Calculated properties

trigonal W$_3$Re$_7$ intermetallic (P3m1, No. 156)
functional: PBEsol
enthalpy of formation: 0.16 eV atom⁻¹

rhombohedral zirconium titanium nitride (ZrTiN$_2$) (R$\bar{3}$m, No. 166)
functional: PBE
atomic volume: 10.9 Å³ per atom

cubic Au$_2$PdAg intermetallic (F$\bar{4}$3m, No. 216)
functional: r2SCAN
remark: without LO-TO splitting
highest-frequency Γ mode without LO–TO splitting: 159 cm^-1

Al3BN4 (P3m1)
functional: LDA
unit-cell parameter a: 2.971 Å
c-axis lattice parameter: 9.614 Å
calculated density: 3.339 g/cc
mean distance to the closest neighbouring atom: 1.749 Å